According to HSE06 + SOC, the AlₓGa₁₋ₓP (x = 0.6875)/In₀.₁₈₇₅Al₀.₁₈₇₅Ga₀.₆₂₅P heterojunction on Al₀.₆₂₅Ga₀.₃₇₅P(001) has a ΔEc (In₀.₁₈₇₅Al₀.₁₈₇₅Ga₀.₆₂₅P relative to Al₀.₆₈₇₅Ga₀.₃₁₂₅P) of 0.240 eV, a ΔEv (Al₀.₆₈₇₅Ga₀.₃₁₂₅P relative to In₀.₁₈₇₅Al₀.₁₈₇₅Ga₀.₆₂₅P) of -0.371 eV, a theoretical bandgap of Al₀.₆₈₇₅Ga₀.₃₁₂₅P of 2.23 eV and a theoretical bandgap of In₀.₁₈₇₅Al₀.₁₈₇₅Ga₀.₆₂₅P of 2.10 eV.
At the DFT (r2SCAN) level, La on CdS(000-1) shows an interfacial energy of -4.25 J/m^2.
At the HSE06 + SOC level, the ZnS₁₋ₓTeₓ (x = 0.375)/In₀.₃₇₅Ga₀.₆₂₅As₀.₂₅P₀.₇₅ heterojunction on Ge(110) (remark: this method failed a lab check: barrier for electrons) shows a ΔEc (In₀.₃₇₅Ga₀.₆₂₅As₀.₂₅P₀.₇₅ relative to ZnS₀.₆₂₅Te₀.₃₇₅) of -0.0925 eV.
According to HSE06 + SOC, the HgₓMg₁₋ₓS (x = 0.125)/GaAs heterojunction on GaAs(110) has a ΔEv (Hg₀.₁₂₅Mg₀.₈₇₅S relative to GaAs) of -2.09 eV, a theoretical bandgap of Hg₀.₁₂₅Mg₀.₈₇₅S of 3.42 eV and a theoretical bandgap of GaAs of 1.30 eV.
At the r2SCAN+rVV10 with HSE06 band edges level, I4/mcm Ba3SiO5(001) on P21/c La2SiO5(100) shows a ΔEv (Ba₃SiO₅ relative to La₂SiO₅) of 1.95 eV and a ΔEc (Ba₃SiO₅ relative to La₂SiO₅) of 0.642 eV.
At the r2SCAN+rVV10 with HSE06 band edges level, P-4m2 CdZnTe2(112) [zincblende (110)] on P63/mmc MoTe2(0001) shows a ΔEv (CdZnTe₂ relative to MoTe₂) of -0.204 eV and a ΔEc (CdZnTe₂ relative to MoTe₂) of 0.117 eV.
According to r2SCAN+rVV10, a cubic Ba₂MgWO₆ (110)/cubic SnTe (110) stack has a work of separation of 0.523 J/m^2, a shortest interfacial contact distance of 2.23 angstrom and an interface dipole (ID) of -0.895 eV.
According to r2SCAN+rVV10, P42/mnm MoO2(100) on P63mc AlN(11-20) has a shortest interfacial contact distance of 1.75 angstrom and an interface dipole (ID) of 1.70 eV.